With DFT-LDA, we obtain for In replacing Zn (InZn) in NiZnSe2 in R-3m (biaxial ε∥ = -1.6% in (0001) ({111} in cubic indices), 1/7 substitution) an electronic DOS in a window of about ±0.4 eV centered on the Fermi energy of 0.591 states/eV per atom.
With rev-vdW-DF2, we obtain for a sheet of SnGeS4 in I41/a (3 layers) an electron band mass of 0.22 m_0.
With DFT (r2SCAN), we obtain for Ge replacing Ga (GeGa) in chalcopyrite lithium gallium telluride (1 out of 10) a net spin magnetic moment per cell of 1 Bohr magnetons and a maximum atom-resolved spin moment of 0.128 Bohr magnetons.
Calculations on ordered ZnSi0.5Ge0.5N2 in Pc with DFT (PBE) yield a cell volume per atom of 11 Å³/atom.
Calculations on a neutral Ge vacancy (next to 4 Ge) in SnGe3 in P3m1 (36-atom cell, Ge-rich) with DFT (r2SCAN) (remark: doubtful: it includes the strain energy of another functional's geometry) yield a formation enthalpy of 1.1 eV.
With DFT (PBEsol), we obtain for the (010) facet of Fe4Ni in Fmmm (film thickness 8.0 Å) a calculated band gap of 0.0 eV.
With HSEsol, we obtain for S replacing I (SI) in Na3Cl2I in P-3m1 (ε_biaxial = +2.4%, strain plane (0001) in the ordered-cell basis, doping level 1/4) (remark: doubtful) a net spin magnetic moment per cell of 1 Bohr magnetons.
Calculations on ordered Si0.25Ge0.75O2 in C2 with HSE06@PBE yield a calculated band gap of 5.7 eV.
Calculations on Ga replacing Si (GaSi) in A15 trichromium silicide (1 out of 8) with PET-MAD-S 1.6 (machine-learned potential) yield an energy of substitution of 1.2 eV.
With DFT (PBEsol), we obtain for orthorhombic iron ditelluride (remark: doubtful: the gap is so narrow that the bands may be crossed or inverted) a calculated band gap of 0.0 eV. In the lab, FeTe2 (Pnnm) shows a band gap of 0.92 eV (marcasite, polycrystal, thermal gap, from data above 600 K).
With DFT (PBE), we obtain for W substituting for Ti in Nb2TiMoN4 in P-3m1 (1 in 4) a cell length a of 2.903 angstrom, a unit cell dimension c of 11.45 angstrom, an average of the 6 shortest interatomic distances from the doping site of 2.160 angstrom and a lattice volume change on a per-atom basis of 0.053 %.
Calculations on Si replacing Ga (SiGa) in CuPt-ordered In0.5Ga0.5As in R3m (1 out of 7) with DFT (PBE) yield an energy of substitution of 1.2 eV.